First-principles data

Task: estimate the DFT (r2SCAN) result for Ti4Rh2Zn3 (C2/m, #12).
Answer: Ti 3d partial density of states at the Fermi level per eV per Ti atom 0.86, Rh 4d partial density of states at the Fermi level per eV per Rh atom 0.33 and Zn 3d partial density of states at the Fermi level per eV per Zn atom 0.014